Calculated properties

rhombohedral CeTh2P2N2 [R-3m] by r²SCAN → shear modulus 56 GPa, Young's modulus 144 GPa
orthorhombic TiMnCo4Ge2 [Amm2] by r²SCAN → shear modulus 93 GPa, Young's modulus 240 GPa
monoclinic SrPbSn [P2/m] by r²SCAN+rVV10 → shear modulus 20 GPa, Young's modulus 51 GPa
triclinic Cu6B12O25 [P1] by r²SCAN+U → shear modulus 106 GPa, Young's modulus 265 GPa
Sb2As2Te3 [R-3m] by r²SCAN+D4 → shear modulus 27 GPa, Young's modulus 67 GPa
triclinic Cu12Fe17RuO40 [P-1] by r²SCAN → shear modulus 61 GPa, Young's modulus 163 GPa
orthorhombic Sc4PdPt [Pmc2_1] by r²SCAN → shear modulus 26 GPa, Young's modulus 72 GPa
rhombohedral CoAl3O6 [R32] by r²SCAN → shear modulus 165 GPa, Young's modulus 408 GPa
tetragonal V7Mn5C4 [P4/mmm] by GGA-PBEsol → shear modulus 153 GPa, Young's modulus 386 GPa
cubic PbSnTe2 [Fd-3m] by r²SCAN+rVV10 → shear modulus 29.7 GPa, Young's modulus 73 GPa
InSb [Pmma] by r²SCAN+rVV10 → shear modulus 16 GPa, Young's modulus 43 GPa [measured: InSb (zincblende, F-43m): shear modulus 24.2 GPa (isotropic polycrystal average), Young's modulus 61.9 GPa (isotropic polycrystal average)]
CdSnSb2 [Pmma] by r²SCAN+rVV10 → shear modulus 16 GPa, Young's modulus 44 GPa
tetragonal PaFe4Ni8 [I4/mmm] by r²SCAN → shear modulus 98 GPa, Young's modulus 251 GPa
monoclinic SbS2 [C2/m] by r²SCAN+rVV10 → shear modulus 17 GPa, Young's modulus 42 GPa
monoclinic Ca3Ti2O6 [C2/m] by r²SCAN+U → shear modulus 73 GPa, Young's modulus 181 GPa
tetragonal Nb2V4InSn [P4/mmm] by GGA-PBEsol → shear modulus 53 GPa, Young's modulus 142 GPa
tetragonal Mn3Co [P4_2/mnm] by r²SCAN → shear modulus 67 GPa, Young's modulus 167 GPa
tetragonal GdLuY2RuBr5 [P4_2/nnm] by r²SCAN → shear modulus 16 GPa, Young's modulus 39 GPa
cubic Co6RhPt [Fm-3m] by r²SCAN → shear modulus 103 GPa, Young's modulus 266 GPa
MgCoCu [P-4m2] by r²SCAN → shear modulus 49 GPa, Young's modulus 127 GPa
Ca5Bi6NiO12Cl6 [Pm] by r²SCAN+rVV10 → shear modulus 22 GPa, Young's modulus 57 GPa
rhombohedral Co9Si [R-3m] by r²SCAN → shear modulus 99 GPa, Young's modulus 256 GPa
trigonal CaZn2Cl6 [P-31m] by r²SCAN → shear modulus 17 GPa, Young's modulus 46 GPa
cubic FePtAl2 [Fm-3m] by r²SCAN → shear modulus 87 GPa, Young's modulus 220 GPa
tetragonal LiCa2NiN2 [P4_2/mnm] by r²SCAN → shear modulus 44 GPa, Young's modulus 113 GPa
Sr4BiSbTe [I212121] by r²SCAN+rVV10 → shear modulus 22 GPa, Young's modulus 55 GPa
orthorhombic Tl3FeI5 [Pma2] by r²SCAN+U+rVV10 → shear modulus 9 GPa, Young's modulus 23 GPa
WMn4Fe [Cmmm] by r²SCAN → shear modulus 65 GPa, Young's modulus 165 GPa
Mn6IrGe [Fm-3m] by r²SCAN → shear modulus 64 GPa, Young's modulus 152 GPa
rhombohedral Be4Mo2CN4 [R3m] by r²SCAN → shear modulus 192 GPa, Young's modulus 466 GPa
LiYZr2N4 [R-3m] by r²SCAN+rVV10 → shear modulus 88 GPa, Young's modulus 219 GPa
rhombohedral NaFe4N4 [R-3m] by r²SCAN → shear modulus 54 GPa, Young's modulus 140 GPa